Computed values

Crystal; Symmetry; Case; Functional; Remark; Core-level Be 1s binding-energy shift (relative to the perfect crystal) [eV]
wurtzite BeO; P63mc; vacancy of O, charge -2, atom: Be with 3 O at 1.72 to 2.24 Å and 3 Be at 2.03 to 2.23 Å, 1.2 Å from the defect; PBEsol ΔSCF on r²SCAN geometries; such values missed their lab check, which had only other elements; -2.75